Computed values

Calculations on V_As in zinc-blende aluminum arsenide (charge state +3) with r2SCAN (remark: a lower structure may have been missed; this charge state may not be the stable one) yield a distance from the vacant site to Al (the 4 nearest Al) of 3.05 Å. With PBEsol, we obtain for V_N in wurtzite aluminum nitride (charge state +1) (remark: a lower structure may have been missed; this charge state may not be the stable one) a distance from the vacant site to Al (the 3 nearest Al) of 1.93 Å and a distance from the vacant site to Al (the 4th nearest Al) of 1.98 Å.